Relaxed structures from a DFT study of interstitial C in a stack of monoclinic HfO2(010) between TiN(001) electrodes with 3.7 more O per nm²

They can include metastable forms and reference structures, such as a clean host or a free molecule. Learned potentials proposed many of the starting structures, and made any amorphous part.

A periodic cell (CHf56N60O120Ti60), relaxed in r2SCAN:
297
Lattice="10.59 0 0 3.6134 10.0883 0 -0.6001 1.0899 30.2853" pbc="T T T"
N 8.717 0.332 0.05
N 4.643 1.191 0.097
N 11.102 2.047 0.09
N 6.983 2.873 0.106
N 2.898 3.737 0.065
N 9.354 4.527 0.112
N 11.756 6.203 0.08
N 7.622 7.069 0.092
N 3.486 7.953 0.067
N 9.981 8.73 0.141
N 5.874 9.64 0.091
N 5.268 5.418 0.159
N 6.684 0.768 2.116
N 2.568 1.619 2.097
N 9.046 2.445 2.117
N 4.934 3.29 2.115
N 11.419 4.129 2.113
N 7.306 4.968 2.15
N 3.198 5.826 2.113
N 9.672 6.632 2.124
N 5.56 7.516 2.099
N 12.031 8.323 2.108
N 7.929 9.175 2.132
N 3.805 10.026 2.093
Ti 8.736 0.345 2.163
Ti 4.63 1.175 2.182
Ti 11.098 2.039 2.167
Ti 6.995 2.887 2.192
Ti 2.875 3.726 2.167
Ti 9.361 4.529 2.172
Ti 5.261 5.405 2.197
Ti 11.725 6.208 2.191
Ti 7.617 7.069 2.195
Ti 3.495 7.942 2.177
Ti 9.978 8.737 2.192
Ti 5.87 9.612 2.169
Ti 2.56 1.619 4.222
Ti 9.045 2.451 4.244
Ti 4.933 3.283 4.242
Ti 5.551 7.505 4.232
Ti 12.026 8.331 4.247
N 8.73 0.346 4.269
Ti 6.685 0.765 4.27
N 4.619 1.187 4.268
N 11.098 2.032 4.282
N 6.99 2.864 4.291
N 2.874 3.713 4.269
Ti 11.41 4.126 4.273
N 9.36 4.538 4.32
Ti 7.307 4.948 4.302
N 5.245 5.392 4.269
Ti 3.189 5.813 4.255
N 11.721 6.228 4.278
Ti 9.662 6.626 4.268
N 7.608 7.07 4.258
N 3.495 7.919 4.253
N 9.975 8.748 4.271
Ti 7.923 9.183 4.278
N 5.862 9.602 4.251
Ti 3.8 10.026 4.264
Ti 4.596 1.195 6.346
Ti 5.217 5.382 6.328
Ti 7.582 7.078 6.318
Ti 3.496 7.918 6.326
Ti 9.977 8.756 6.344
Ti 5.858 9.612 6.327
Ti 8.733 0.336 6.375
N 6.67 0.757 6.427
N 2.556 1.606 6.386
Ti 0.516 2.022 6.377
N 9.042 2.43 6.436
Ti 6.978 2.83 6.388
N 4.929 3.279 6.388
Ti 2.878 3.692 6.37
N 11.424 4.133 6.428
N 7.287 4.947 6.44
N 3.179 5.818 6.412
Ti 11.731 6.24 6.359
N 9.656 6.648 6.42
N 5.545 7.495 6.371
N 12.024 8.33 6.41
N 7.915 9.178 6.408
N 3.803 10.015 6.407
Ti 9.37 4.507 6.491
N 8.721 0.316 8.436
N 4.597 1.173 8.412
N 2.911 3.701 8.402
N 5.207 5.402 8.433
N 7.568 7.08 8.352
N 3.497 7.924 8.366
N 5.854 9.602 8.416
N 0.519 1.973 8.476
N 6.975 2.797 8.49
Ti 7.152 4.968 8.55
N 11.711 6.257 8.466
Ti 9.585 6.753 8.524
N 9.962 8.748 8.469
Ti 6.689 0.73 8.602
Ti 11.514 4.197 8.648
C 9.353 4.552 8.554
Ti 3.233 5.914 8.636
Ti 5.621 7.499 8.608
Ti 7.887 9.223 8.58
Ti 3.785 9.952 8.584
Ti 2.528 1.554 8.736
Ti 9.081 2.422 8.686
Ti 4.853 3.246 8.68
Ti 11.998 8.302 8.713
N 9.798 4.111 9.73
O 7.222 4.614 10.444
O 9.191 6.752 10.43
O 5.828 7.538 10.409
O 2.5 1.438 10.526
O 4.931 3.169 10.46
O 3.27 6.393 10.48
O 8.074 9.308 10.5
O 3.546 9.69 10.488
O 6.826 0.614 10.598
O 1.53 4.208 10.624
O 11.729 8.467 10.59
O 8.814 2.13 10.715
Hf 6.635 2.652 11.338
Hf 9.768 8.457 11.39
Hf 10.565 3.197 11.518
Hf 4.333 8.051 11.536
Hf 12.435 10.322 11.619
Hf 3.566 0.513 11.92
Hf 8.089 5.678 11.895
Hf 2.646 5.244 12.031
O 10.504 1.444 12.505
O 5.233 1.525 12.518
O 9.238 4.208 12.801
O 4.216 6.521 12.809
O 9.601 6.797 12.799
O 5.695 9.18 12.755
O 6.648 4.082 12.924
O 11.026 9.23 12.94
O 3.03 9.089 12.981
O 8.4 9.171 13.042
O 7.785 1.641 13.072
O 1.164 4.022 13.091
O 3.831 4.067 13.129
O 12.249 6.547 13.23
O 6.915 6.613 13.184
O 2.602 1.471 13.431
Hf 5.32 5.366 14.01
Hf 10.609 5.544 14.041
Hf 4.474 10.503 13.975
Hf 9.774 10.528 14.014
Hf 7.918 3.208 14.447
Hf 7.085 8.237 14.442
Hf 2.611 3.181 14.543
Hf 12.384 8.255 14.457
O 6.233 2.155 15.14
O 0.871 2.102 15.166
O 5.426 7.127 15.172
O 10.746 7.176 15.246
O 9.337 4.558 15.433
O 3.224 9.608 15.486
O 5.872 9.597 15.527
O 8.521 9.642 15.527
O 1.393 4.591 15.627
O 4.081 4.567 15.577
O 6.722 4.577 15.568
O 11.167 9.652 15.552
O 8.843 2.108 15.889
O 2.754 7.146 15.882
O 8.054 7.16 15.856
O 3.555 2.122 15.987
Hf 5.28 3.178 16.641
Hf 10.554 3.189 16.605
Hf 4.448 8.202 16.576
Hf 9.734 8.254 16.616
Hf 7.97 5.467 17.042
Hf 7.136 10.471 17.047
Hf 12.439 10.492 17.046
Hf 2.687 5.45 17.061
O 5.251 1.443 17.738
O 10.533 1.467 17.731
O 9.679 6.51 17.731
O 4.393 6.514 17.756
O 1.238 4.041 18.114
O 6.54 4.061 18.099
O 9.173 4.064 18.131
O 3.054 9.097 18.149
O 5.704 9.094 18.069
O 11.003 9.106 18.085
O 3.895 4.051 18.182
O 8.352 9.085 18.162
O 2.598 1.44 18.532
O 7.89 1.462 18.514
O 1.737 6.505 18.511
O 7.033 6.509 18.496
Hf 5.313 5.437 19.208
Hf 10.61 5.441 19.195
Hf 4.479 10.476 19.188
Hf 9.781 10.483 19.21
Hf 2.606 3.172 19.635
Hf 7.908 3.185 19.635
Hf 7.068 8.227 19.63
Hf 12.368 8.224 19.632
O 0.893 2.098 20.334
O 6.192 2.114 20.335
O 5.362 7.148 20.338
O 10.646 7.156 20.324
O 4.037 4.565 20.683
O 9.335 4.562 20.666
O 3.202 9.605 20.667
O 5.841 9.598 20.737
O 8.492 9.614 20.67
O 11.141 9.604 20.748
O 1.38 4.552 20.761
O 6.683 4.56 20.764
O 3.536 2.112 21.102
O 8.853 2.113 21.078
O 2.709 7.14 21.077
O 8.007 7.149 21.075
Hf 5.239 3.176 21.793
Hf 10.546 3.163 21.785
Hf 4.4 8.206 21.775
Hf 9.703 8.21 21.783
Hf 2.641 5.423 22.226
Hf 7.943 5.46 22.23
Hf 7.09 10.475 22.218
Hf 12.401 10.497 22.222
O -0.105 1.474 22.975
O 5.152 1.497 22.971
O 4.326 6.507 22.965
O 9.63 6.522 22.968
O 1.216 4.009 23.297
O 3.846 4.026 23.307
O 6.497 4.046 23.31
O 9.171 4.074 23.323
O 3.004 9.091 23.29
O 5.653 9.064 23.257
O 8.304 9.094 23.265
O 10.968 9.083 23.268
O 7.809 1.516 23.593
O 1.634 6.504 23.595
O 6.961 6.509 23.639
O 2.508 1.413 23.687
Hf 9.777 10.472 24.324
Hf 5.285 5.427 24.372
Hf 10.603 5.409 24.387
Hf 4.429 10.395 24.382
Hf 2.616 3.103 24.808
Hf 7.933 3.215 24.8
Hf 7.1 8.231 24.818
Hf 12.373 8.181 24.803
O 5.483 7.015 25.641
O 10.764 7.112 25.641
O 6.413 1.951 25.697
O 8.58 9.533 25.731
O 1.051 1.819 25.827
O 3.996 4.468 25.777
O 3.248 9.325 25.798
O 11.199 9.689 25.841
O 1.348 4.343 25.897
O 9.361 4.571 25.866
O 5.813 9.517 25.856
O 9.036 2.089 26.039
O 6.689 4.456 26.044
O 2.772 6.796 25.991
O 8.2 7.079 26.033
O 3.654 2.029 26.294
Hf 9.768 8.358 26.833
Hf 5.221 3.149 26.944
Hf 4.249 7.978 26.858
Hf 10.493 3.137 27.202
Hf 7.94 1.052 27.405
Hf 2.526 5.251 27.392
Hf 8.129 5.578 27.372
Hf 5.934 10.878 27.394
O 9.873 1.249 28.242
O 11.168 5.042 28.219
O 6.312 2.009 28.282
O 1.703 2.587 28.261
O 8.688 3.736 28.265
O 4.132 4.272 28.315
O 5.016 9.095 28.335
O 11.069 9.356 28.297
O 6.507 6.001 28.369
O 3.051 6.962 28.37
O 9.103 7.233 28.363
O 7.518 10.316 28.379
Ti 10.918 5.239 30.128
Ti 3.128 11.096 30.147
Ti 6.596 6.08 30.185
Ti 5.002 8.683 30.242
Ti 11.378 9.353 30.238
Ti 7.44 10.251 30.187
Ti 6.109 1.914 30.269
Ti 1.933 2.655 30.265
Ti 8.484 3.609 30.257
Ti 4.314 4.337 30.277
Ti 2.657 6.979 30.264
Ti 9.04 7.641 30.27

A periodic cell (CHf56N60O120Ti60), relaxed in r2SCAN:
297
Lattice="10.59 0 0 3.6134 10.0883 0 -0.6001 1.0899 30.2853" pbc="T T T"
N 8.714 0.335 0.051
N 4.639 1.194 0.096
N 11.099 2.049 0.088
N 6.979 2.876 0.105
N 2.896 3.739 0.064
N 9.351 4.529 0.108
N 11.753 6.206 0.076
N 7.618 7.073 0.089
N 3.482 7.955 0.066
N 9.978 8.736 0.139
N 5.87 9.643 0.089
N 5.264 5.422 0.157
N 6.68 0.771 2.115
N 2.564 1.622 2.095
N 9.042 2.448 2.115
N 4.931 3.292 2.114
N 11.415 4.132 2.11
N 7.301 4.972 2.147
N 3.194 5.829 2.112
N 9.668 6.636 2.123
N 5.555 7.519 2.098
N 12.027 8.327 2.106
N 7.925 9.179 2.131
N 3.801 10.029 2.092
Ti 8.733 0.348 2.163
Ti 4.626 1.179 2.18
Ti 11.095 2.041 2.162
Ti 6.992 2.89 2.189
Ti 2.87 3.729 2.167
Ti 9.357 4.534 2.175
Ti 5.258 5.408 2.196
Ti 11.722 6.212 2.187
Ti 7.612 7.073 2.191
Ti 3.492 7.945 2.175
Ti 9.973 8.74 2.191
Ti 5.866 9.616 2.168
Ti 2.556 1.623 4.222
Ti 9.04 2.453 4.239
Ti 4.929 3.284 4.241
Ti 5.546 7.509 4.23
Ti 12.022 8.334 4.244
N 5.858 9.605 4.249
N 8.726 0.349 4.268
Ti 6.68 0.768 4.271
N 4.615 1.189 4.266
N 11.093 2.035 4.281
N 6.985 2.868 4.292
N 2.87 3.716 4.268
Ti 11.406 4.13 4.264
N 9.355 4.543 4.322
Ti 7.299 4.952 4.298
N 5.239 5.396 4.267
Ti 3.184 5.817 4.255
N 11.715 6.23 4.279
Ti 9.657 6.635 4.258
N 7.603 7.073 4.258
N 3.491 7.922 4.252
N 9.97 8.752 4.272
Ti 7.919 9.186 4.276
Ti 3.796 10.03 4.262
Ti 4.595 1.197 6.347
Ti 5.211 5.386 6.32
Ti 7.58 7.078 6.323
Ti 3.487 7.921 6.327
Ti 9.976 8.753 6.343
Ti 5.852 9.617 6.325
Ti 8.728 0.344 6.372
N 6.667 0.758 6.429
N 2.552 1.61 6.383
Ti 11.098 2.031 6.38
N 9.037 2.438 6.431
Ti 6.977 2.837 6.397
N 4.923 3.282 6.386
Ti 2.87 3.695 6.368
N 11.413 4.135 6.426
N 7.28 4.952 6.44
N 3.174 5.819 6.413
Ti 11.721 6.239 6.367
N 9.652 6.651 6.418
N 5.538 7.499 6.366
N 12.02 8.334 6.405
N 7.912 9.18 6.408
N 3.797 10.02 6.404
Ti 9.362 4.514 6.46
N 7.56 7.067 8.342
N 8.72 0.319 8.444
N 4.594 1.175 8.408
N 2.912 3.697 8.409
N 5.203 5.403 8.435
N 3.489 7.931 8.363
N 5.85 9.606 8.406
N 0.513 1.988 8.466
N 6.979 2.805 8.485
N 9.321 4.566 8.511
N 11.695 6.262 8.454
Ti 9.611 6.751 8.547
N 9.96 8.733 8.468
Ti 6.687 0.72 8.603
Ti 7.113 5.001 8.559
Ti 3.225 5.905 8.634
Ti 5.603 7.515 8.6
Ti 7.881 9.22 8.582
Ti 3.774 9.965 8.587
Ti 2.531 1.56 8.733
Ti 9.072 2.43 8.692
Ti 4.849 3.242 8.684
Ti 11.503 4.17 8.655
Ti 12.004 8.312 8.727
C 9.739 4.236 9.741
O 7.161 4.641 10.442
O 9.136 6.808 10.417
O 5.818 7.568 10.392
O 2.497 1.424 10.519
O 4.919 3.153 10.461
O 3.262 6.397 10.475
O 8.074 9.331 10.492
O 3.544 9.701 10.487
O 6.828 0.608 10.601
O 1.55 4.189 10.626
O 11.731 8.467 10.594
O 8.805 2.141 10.718
Hf 6.622 2.647 11.347
Hf 9.767 8.474 11.396
Hf 10.561 3.216 11.511
Hf 4.327 8.053 11.533
Hf 12.44 10.334 11.633
Hf 3.56 0.508 11.92
Hf 8.135 5.643 11.878
Hf 2.658 5.235 12.03
O 10.49 1.446 12.511
O 5.232 1.516 12.521
O 4.247 6.507 12.786
O 9.653 6.774 12.761
O 5.7 9.176 12.754
O 6.655 4.062 12.922
O 9.244 4.19 12.86
O 11.034 9.23 12.947
O 3.037 9.084 12.98
O 8.409 9.16 13.036
O 7.785 1.634 13.076
O 1.177 4.028 13.091
O 3.845 4.059 13.128
O 12.281 6.539 13.248
O 6.964 6.587 13.183
O 2.6 1.474 13.427
Hf 5.34 5.358 14.001
Hf 10.625 5.537 14.048
Hf 4.475 10.508 13.971
Hf 9.78 10.527 14.021
Hf 7.092 8.225 14.434
Hf 2.619 3.182 14.542
Hf 7.934 3.208 14.45
Hf 12.39 8.253 14.458
O 6.239 2.152 15.142
O 0.878 2.102 15.168
O 5.43 7.123 15.156
O 10.747 7.18 15.241
O 9.35 4.562 15.456
O 3.229 9.608 15.485
O 5.878 9.592 15.524
O 8.524 9.637 15.523
O 1.405 4.59 15.63
O 4.092 4.566 15.573
O 6.734 4.574 15.566
O 11.171 9.652 15.556
O 8.852 2.106 15.892
O 2.759 7.148 15.888
O 8.057 7.159 15.861
O 3.562 2.12 15.984
Hf 5.288 3.176 16.638
Hf 10.564 3.187 16.609
Hf 4.457 8.201 16.569
Hf 9.738 8.253 16.616
Hf 7.981 5.463 17.043
Hf 7.14 10.468 17.043
Hf 12.446 10.49 17.047
Hf 2.698 5.45 17.061
O 5.257 1.441 17.736
O -0.052 1.465 17.734
O 4.408 6.511 17.75
O 9.688 6.51 17.732
O 1.247 4.04 18.115
O 6.548 4.058 18.097
O 9.182 4.061 18.139
O 3.062 9.094 18.147
O 5.711 9.092 18.067
O 11.009 9.104 18.087
O 3.904 4.049 18.181
O 8.357 9.085 18.16
O 2.604 1.438 18.53
O 7.896 1.46 18.515
O 1.747 6.502 18.513
O 7.043 6.506 18.5
Hf 5.322 5.436 19.206
Hf 10.617 5.439 19.196
Hf 4.486 10.473 19.187
Hf 9.786 10.482 19.208
Hf 2.612 3.17 19.633
Hf 7.914 3.184 19.634
Hf 7.073 8.226 19.627
Hf 12.374 8.224 19.629
O 0.9 2.096 20.334
O 6.197 2.113 20.335
O 5.366 7.147 20.335
O 10.653 7.155 20.325
O 4.043 4.564 20.681
O 9.341 4.562 20.669
O 3.207 9.604 20.666
O 5.846 9.596 20.736
O 8.497 9.613 20.669
O 11.146 9.604 20.748
O 1.386 4.55 20.76
O 6.689 4.559 20.764
O 3.541 2.111 21.101
O 8.859 2.112 21.078
O 2.714 7.14 21.077
O 8.011 7.149 21.075
Hf 5.243 3.175 21.791
Hf 10.552 3.161 21.783
Hf 4.405 8.205 21.772
Hf 9.708 8.209 21.781
Hf 2.646 5.423 22.224
Hf 7.949 5.459 22.228
Hf 7.095 10.474 22.216
Hf 12.405 10.496 22.221
O -0.102 1.474 22.975
O 5.155 1.497 22.972
O 4.33 6.507 22.963
O 9.633 6.522 22.968
O 1.22 4.008 23.297
O 3.85 4.025 23.305
O 6.501 4.045 23.309
O 9.175 4.073 23.323
O 3.008 9.09 23.288
O 5.656 9.063 23.256
O 8.308 9.094 23.264
O 10.972 9.083 23.268
O 7.811 1.516 23.592
O 1.638 6.502 23.594
O 6.964 6.508 23.637
O 2.511 1.412 23.685
Hf 9.78 10.471 24.323
Hf 5.288 5.427 24.37
Hf 10.606 5.409 24.385
Hf 4.431 10.394 24.379
Hf 2.618 3.103 24.804
Hf 7.935 3.216 24.797
Hf 7.103 8.23 24.815
Hf 12.376 8.18 24.8
O 5.485 7.015 25.639
O 10.767 7.11 25.641
O 6.417 1.949 25.7
O 8.582 9.532 25.73
O 1.053 1.818 25.826
O 3.997 4.468 25.774
O 3.251 9.324 25.795
O 11.202 9.688 25.84
O 1.349 4.341 25.896
O 9.363 4.572 25.866
O 5.816 9.516 25.855
O 9.039 2.09 26.037
O 6.69 4.456 26.042
O 2.775 6.796 25.99
O 8.204 7.078 26.029
O 3.655 2.029 26.292
Hf 9.77 8.357 26.831
Hf 5.221 3.151 26.941
Hf 4.252 7.978 26.855
Hf 10.492 3.139 27.198
Hf 7.937 1.055 27.401
Hf 2.526 5.252 27.389
Hf 8.128 5.58 27.37
Hf 5.934 10.879 27.39
O 9.869 1.25 28.241
O 11.168 5.044 28.218
O 6.31 2.011 28.282
O 1.701 2.588 28.259
O 8.686 3.737 28.263
O 4.13 4.274 28.313
O 5.014 9.098 28.333
O 11.066 9.36 28.297
O 6.505 6.004 28.367
O 3.048 6.964 28.369
O 9.099 7.236 28.361
O 7.517 10.32 28.378
Ti 10.915 5.242 30.127
Ti 3.123 11.099 30.144
Ti 6.593 6.083 30.182
Ti 4.999 8.686 30.239
Ti 11.373 9.356 30.236
Ti 7.438 10.254 30.185
Ti 6.106 1.916 30.265
Ti 1.93 2.656 30.261
Ti 8.481 3.616 30.255
Ti 4.31 4.34 30.275
Ti 2.655 6.983 30.259
Ti 9.038 7.641 30.271

A periodic cell (CHf56N60O120Ti60), relaxed in r2SCAN:
297
Lattice="10.59 0 0 3.6134 10.0883 0 -0.6001 1.0899 30.2853" pbc="T T T"
Ti 6.697 0.862 0.009
N 8.707 0.381 0.065
N 4.621 1.24 0.099
N 11.085 2.097 0.101
N 6.971 2.925 0.103
N 2.882 3.782 0.061
N 9.34 4.57 0.127
N 11.741 6.247 0.08
N 7.605 7.121 0.096
N 3.47 8.003 0.068
N 9.965 8.776 0.14
N 5.858 9.685 0.101
N 5.253 5.47 0.157
N 6.665 0.825 2.119
N 2.55 1.674 2.111
N 9.028 2.502 2.115
N 4.916 3.344 2.121
N 11.401 4.183 2.114
N 7.284 5.026 2.146
N 3.18 5.882 2.11
N 9.652 6.688 2.114
N 5.543 7.573 2.106
N 12.014 8.379 2.106
N 7.91 9.233 2.146
N 3.792 10.082 2.104
Ti 8.721 0.393 2.167
Ti 4.611 1.238 2.181
Ti 11.082 2.094 2.166
Ti 6.969 2.935 2.191
Ti 2.855 3.78 2.175
Ti 9.344 4.588 2.186
Ti 5.24 5.46 2.194
Ti 11.714 6.268 2.183
Ti 7.595 7.131 2.195
Ti 3.48 7.994 2.178
Ti 9.959 8.8 2.194
Ti 5.852 9.673 2.179
Ti 6.657 0.828 4.237
Ti 2.541 1.668 4.233
Ti 4.907 3.346 4.244
Ti 3.174 5.886 4.249
Ti 5.538 7.576 4.242
Ti 12.006 8.407 4.243
N 8.711 0.409 4.277
N 4.599 1.25 4.318
N 11.081 2.091 4.278
Ti 9.025 2.5 4.261
N 6.965 2.925 4.293
N 2.856 3.777 4.266
Ti 11.395 4.181 4.288
N 9.335 4.603 4.27
Ti 7.274 5.016 4.296
N 5.221 5.457 4.273
N 11.702 6.293 4.261
Ti 9.641 6.698 4.26
N 7.589 7.13 4.261
N 3.476 7.989 4.256
N 9.955 8.811 4.28
Ti 7.903 9.245 4.288
N 5.847 9.664 4.279
Ti 3.79 10.092 4.274
Ti 2.848 3.777 6.342
Ti 5.201 5.464 6.347
Ti 11.698 6.319 6.334
Ti 7.58 7.118 6.319
Ti 3.469 8.003 6.331
Ti 8.697 0.415 6.378
N 6.654 0.823 6.411
Ti 4.59 1.271 6.434
N 2.538 1.676 6.421
Ti 11.088 2.096 6.388
N 9.023 2.504 6.436
Ti 6.948 2.905 6.391
N 4.892 3.365 6.414
N 11.387 4.208 6.417
Ti 9.332 4.586 6.352
N 7.266 5.011 6.431
N 3.155 5.901 6.403
N 9.637 6.7 6.407
N 5.53 7.568 6.377
N 12.003 8.407 6.401
Ti 9.96 8.821 6.362
N 7.9 9.23 6.433
Ti 5.849 9.682 6.379
N 3.785 10.094 6.427
N 8.684 0.411 8.436
N 4.625 1.205 8.446
N 2.822 3.82 8.378
N 5.189 5.505 8.422
N 11.668 6.348 8.431
N 7.576 7.102 8.379
N 3.473 8.013 8.363
N 9.944 8.78 8.432
N 0.498 2.113 8.502
N 6.95 2.886 8.45
N 9.345 4.577 8.454
N 5.848 9.69 8.459
Ti 4.707 3.457 8.649
Ti 11.436 4.28 8.581
Ti 7.237 4.996 8.583
Ti 3.167 6.041 8.634
Ti 9.601 6.627 8.578
Ti 5.582 7.532 8.621
Ti 7.92 9.092 8.583
Ti 3.762 10.018 8.636
Ti 9.094 2.533 8.679
Ti 11.908 8.397 8.736
Ti 6.723 0.906 8.755
Ti 2.527 1.645 8.755
C 4.463 1.696 9.736
O 7.191 4.567 10.447
O 5.754 7.632 10.392
O 11.795 4.376 10.481
O 3.103 6.523 10.461
O 9.235 6.571 10.451
O 8.165 9.176 10.516
O 3.481 9.758 10.506
O 7.009 1.034 10.628
O 9.284 2.304 10.574
O 11.592 8.608 10.58
O 2.029 1.544 10.746
O 4.456 4.026 10.709
Hf 5.978 2.871 11.296
Hf 11.106 2.677 11.415
Hf 9.743 8.258 11.53
Hf 4.238 8.045 11.555
Hf 12.37 10.46 11.702
Hf 3.555 0.497 11.76
Hf 2.85 5.063 11.881
Hf 8.129 5.476 11.983
O 5.121 1.53 12.56
O 10.373 1.373 12.744
O 4.294 6.398 12.695
O 5.664 9.115 12.738
O 9.609 6.697 12.843
O 6.636 4.038 12.924
O 9.277 4.127 12.937
O 10.995 9.181 12.943
O 1.336 3.851 12.956
O 2.991 9.012 12.975
O 8.375 9.165 13.017
O 7.795 1.55 13.158
O 3.926 3.992 13.24
O 12.33 6.4 13.189
O 6.974 6.539 13.202
O 2.6 1.382 13.39
Hf 10.714 5.371 13.985
Hf 4.504 10.389 14.031
Hf 9.779 10.497 14.026
Hf 5.349 5.335 14.05
Hf 7.991 3.148 14.427
Hf 12.386 8.121 14.431
Hf 7.108 8.192 14.419
Hf 2.666 3.072 14.546
O 6.255 2.105 15.149
O 5.413 7.105 15.139
O 0.935 2.007 15.211
O 10.753 7.062 15.197
O 9.405 4.499 15.487
O 3.236 9.517 15.502
O 5.902 9.532 15.548
O 8.546 9.577 15.521
O 11.178 9.561 15.54
O 1.446 4.5 15.573
O 4.13 4.522 15.638
O 6.773 4.525 15.558
O 8.874 2.044 15.894
O 2.767 7.071 15.886
O 8.056 7.113 15.861
O 3.617 2.041 15.983
Hf 5.327 3.121 16.644
Hf 10.588 3.116 16.605
Hf 4.461 8.143 16.594
Hf 9.768 8.171 16.58
Hf 8.015 5.404 17.029
Hf 12.453 10.422 17.033
Hf 2.716 5.376 17.053
Hf 7.171 10.405 17.058
O -0.051 1.401 17.744
O 9.715 6.454 17.724
O 5.274 1.388 17.754
O 4.414 6.455 17.759
O 1.271 3.991 18.094
O 6.576 4.009 18.099
O 5.726 9.038 18.081
O 11.026 9.044 18.076
O 3.928 3.991 18.202
O 9.209 4.005 18.153
O 3.077 9.034 18.152
O 8.383 9.023 18.16
O 2.616 1.389 18.528
O 7.911 1.404 18.513
O 1.767 6.444 18.516
O 7.065 6.451 18.499
Hf 5.344 5.387 19.206
Hf 10.636 5.389 19.189
Hf 4.498 10.428 19.188
Hf 9.809 10.426 19.203
Hf 2.633 3.121 19.631
Hf 7.933 3.132 19.629
Hf 7.092 8.174 19.621
Hf 12.387 8.17 19.622
O 0.917 2.052 20.337
O 6.217 2.062 20.341
O 5.385 7.099 20.339
O 10.664 7.107 20.323
O 4.062 4.527 20.691
O 9.358 4.523 20.677
O 3.222 9.565 20.669
O 5.865 9.551 20.742
O 8.513 9.571 20.671
O 11.166 9.554 20.749
O 1.406 4.504 20.756
O 6.709 4.511 20.767
O 3.562 2.07 21.1
O 8.879 2.069 21.078
O 2.733 7.101 21.077
O 8.029 7.109 21.078
Hf 5.263 3.137 21.786
Hf 10.568 3.125 21.778
Hf 4.424 8.17 21.766
Hf 9.726 8.172 21.775
Hf 2.661 5.387 22.217
Hf 7.963 5.424 22.225
Hf 7.111 10.438 22.213
Hf 12.42 10.458 22.218
O -0.09 1.443 22.979
O 5.167 1.468 22.979
O 4.341 6.479 22.966
O 9.646 6.492 22.972
O 1.23 3.98 23.297
O 3.862 3.994 23.305
O 6.508 4.017 23.317
O 9.188 4.041 23.325
O 5.671 9.033 23.262
O 3.026 9.059 23.288
O 8.326 9.064 23.267
O 10.986 9.054 23.27
O 7.826 1.488 23.597
O 1.655 6.473 23.594
O 6.978 6.479 23.639
O 2.526 1.384 23.687
Hf 9.794 10.443 24.32
Hf 5.296 5.408 24.367
Hf 10.619 5.387 24.382
Hf 4.446 10.37 24.376
Hf 2.625 3.085 24.796
Hf 7.942 3.196 24.788
Hf 7.113 8.214 24.809
Hf 12.396 8.154 24.795
O 5.507 6.995 25.642
O 10.795 7.084 25.647
O 6.431 1.922 25.716
O 8.597 9.515 25.737
O 1.053 1.804 25.826
O 4.003 4.45 25.77
O 3.264 9.307 25.796
O 11.218 9.664 25.839
O 1.357 4.327 25.899
O 9.364 4.563 25.863
O 5.829 9.497 25.867
O 9.044 2.088 26.043
O 2.811 6.779 25.981
O 8.233 7.063 26.011
O 6.694 4.437 26.054
O 3.655 2.015 26.292
Hf 9.789 8.337 26.824
Hf 5.214 3.133 26.947
Hf 4.276 7.971 26.857
Hf 10.489 3.146 27.189
Hf 8.092 5.579 27.344
Hf 7.914 1.051 27.381
Hf 2.536 5.256 27.38
Hf 5.918 10.887 27.389
O 9.847 1.279 28.25
O 11.17 5.071 28.211
O 6.32 2.031 28.292
O 1.69 2.604 28.263
O 8.693 3.783 28.276
O 4.138 4.29 28.31
O 4.998 9.123 28.338
O 11.051 9.373 28.302
O 6.492 6.056 28.363
O 3.037 6.982 28.364
O 9.082 7.248 28.366
O 7.502 10.357 28.391
Ti 10.904 5.286 30.093
Ti 3.105 11.146 30.144
Ti 8.462 3.665 30.239
Ti 6.58 6.13 30.179
Ti 4.985 8.738 30.245
Ti 11.363 9.399 30.239
Ti 7.421 10.306 30.194
Ti 1.925 2.701 30.269
Ti 4.299 4.381 30.279
Ti 2.645 7.022 30.254
Ti 9.02 7.701 30.251
